Computed values

crystal & system & method & remark & result \\
\hline
H-covered Si(110) & reaction SiH4(g) + H* → SiH3* + H2(g) (exchange with a surface group; the molecule's Si atom gives one of its own H atoms to the leaving group, and takes the surface's) at a surface Si atom, surface cell area 1.25 nm² & RPBE//r²SCAN+rVV10 & not checked against measurements & E_ads before reaction (negative = bound) 0.08 eV; E(separated products) − E(separated reactants) 0.19 eV; pre-desorption reaction energy, from separated reactants to adsorbed products 0.19 eV; desorption energy E_des (gaseous product) 0.00 eV \\
α-quartz SiO2(0001) with a surface F density of 9.7 nm⁻² & etch step (*O)2SiF2 + H2O(g) → (*O)SiF2(OH) + *OH (H2O breaking the Si-O back bond), 1.44 nm² supercell & HSE06-D3(BJ)//r²SCAN+rVV10 with a ωB97M-V cluster correction & not checked against measurements & adsorption energy E_ads before reaction (negative = exothermic) -0.32 eV; E_rxn (product minus isolated reactants) -0.11 eV \\